Simulation summary

ThAlRbSe$_{4}$ in P2$_{1}$/m by r²SCAN+rVV10 => Al quadrupolar coupling constant C$_{Q}$ (absolute value) 3.98 MHz, max. NQR freq. (Al) 1.12 MHz, EFG V$_{zz}$ (Th) 30.3 ×10²¹ V/m², Th-site field-gradient asymmetry parameter 0.85, Th quadrupolar coupling constant C$_{Q}$ (absolute value) 2279 MHz, max. NQR freq. (Th) 617 MHz
In$_{3}$IrRh$_{2}$Mg$_{3}$ in P-62m, 193Ir Mössbauer effect by r2SCAN => isomeric shift of iridium referred to Ir metal 0.28 mm/s
CuAg2ZnGa in Imm2 by r2SCAN => real part of the relative permittivity at 633 nm -14, imaginary part of the dielectric function at 633 nm 15
La$_{6}$SbAs$_{3}$Se$_{2}$ in C2/m by r²SCAN+rVV10 => mean interband ε″ (800–2500 nm) 0.59
FeSrF$_{5}$ in P2$_{1}$/c by r²SCAN+U => minimum iron–fluorine bond distance d$_{min}$ 1.89 Å, minimum strontium–fluorine bond distance d$_{min}$ 2.45 Å
C6H24F6N2O2Sn in C2/m, 119Sn Mössbauer spectrum by r²SCAN+rVV10 => Sn isomer shift relative to CaSnO$_{3}$ or SnO$_{2}$ -0.26 mm/s, electric quadrupole splitting at the tin nucleus 0.26 mm/s, EFG V$_{zz}$ (Sn) -3.12 ×10²¹ V/m², Sn-site field-gradient asymmetry parameter 0.05
Al$_{5}$CuY$_{3}$ in P-62m by r2SCAN => product of resistivity and electron mean free path along the least favourable axis 25.0 ×10⁻¹⁶ Ω m²
ZnAu2F8 in P21/c by r2SCAN => m$_{e}$* 1.70 m_e
TiGaCuTe$_{3}$ in P2$_{1}$/m by r²SCAN+rVV10 => 3d-projected local density of states at the Fermi level per eV per copper atom 0.010, 4s-projected local density of states at the Fermi level per eV per gallium atom 0.021, 4p-projected local density of states at the Fermi level per eV per gallium atom 0.020, 3d-projected local density of states at the Fermi level per eV per titanium atom 0.44, 5s-projected local density of states at the Fermi level per eV per tellurium atom 0.002, 5p-projected local density of states at the Fermi level per eV per tellurium atom 0.029
antifluorite Rb2Se in Fm-3m by r²SCAN+rVV10 => modulus of rigidity 6.5 GPa, E-modulus 17.3 GPa, Poisson's ratio 0.32, density ρ 3.27 g/cc, bulk modulus −V(∂P/∂V) 16.4 GPa, universal elastic anisotropy index 0.12; vs experiment: density = 3.22 g/cm³
ScNiKF$_{6}$ in Imma by r²SCAN+U => volume 16.2 Å³ per atom
AlCo$_{9}$V$_{2}$ in P4/mmm by r2SCAN => magnetisation μ$_{0M}$ 0.70 T, degree of spin polarisation at the Fermi energy -85 %
AgScCr2O8·2H2O in P-1 by HSE06 => computed VBM–CBM gap 2.84 eV
Au$_{2}$Ba$_{3}$P$_{4}$ in C2/m by r²SCAN+rVV10 => volume 24.7 Å³ per atom
InPaGe$_{2}$ in P4/mmm by r2SCAN => computed VBM–CBM gap 0.00 eV
VNb$_{3}$Sr$_{4}$O$_{12}$ in Im-3m by r²SCAN+U => second-order elastic constant C$_{11}$ 334 GPa, second-order elastic constant C$_{12}$ 87.4 GPa, second-order elastic constant C$_{44}$ 80.9 GPa
Mo$_{2}$InCsO$_{8}$ in P-3m1 by r2SCAN => average Cs Bader charge 0.91 e, average In Bader charge 2.13 e, average Mo Bader charge 2.74 e, average O Bader charge -1.07 e
CdTbCsSe$_{3}$ in Cmcm by r²SCAN+rVV10 shifted to the HSE06 gap => index of refraction along a at a wavelength of 589 nm 2.50, n$_{b}$(589 nm) 2.36, refractive index n$_{c}$ at 589 nm 2.52
Pt$_{4}$Fe$_{5}$ in I4/mmm by r2SCAN => mean interband ε″ (800–2500 nm) 33
Ta4Nb3Re in P4/mmm by r2SCAN => interband part of Im ε(ω) at a photon energy of 0.5 eV 74, interband part of Im ε(ω) at a photon energy of 0.75 eV 28, interband part of Im ε(ω) at a photon energy of 1 eV 20, interband part of Im ε(ω) at a photon energy of 1.25 eV 16, interband part of Im ε(ω) at a photon energy of 1.5 eV 16, interband part of Im ε(ω) at a photon energy of 2 eV 17
Sn$_{4}$Au$_{3}$As in Cmmm by r2SCAN => hyperbolic window width 0.00 eV, mean interband ε″ (800–2500 nm) 87
La$_{2}$PSe in R-3m by r²SCAN+rVV10 => 5d-projected local density of states at the Fermi level per eV per lanthanum atom 0.59, 4f-projected local density of states at the Fermi level per eV per lanthanum atom 0.095, 3p-projected local density of states at the Fermi level per eV per phosphorus atom 0.061, 4p-projected local density of states at the Fermi level per eV per selenium atom 0.062
BiCoO$_{3}$ (bismuth cobaltite) in Pnma by r²SCAN+U => m$_{e}$* 7.10 m_e
ZnPt$_{2}$Ti in I4/mmm by r2SCAN => ratio of absorption cross-section to particle volume for a small sphere suspended in water at wavelengths of 400 to 700 nm 9.2 μm²/μm³, ratio of absorption cross-section to particle volume for a small sphere suspended in water at wavelengths of 700 to 1350 nm 4.2 μm²/μm³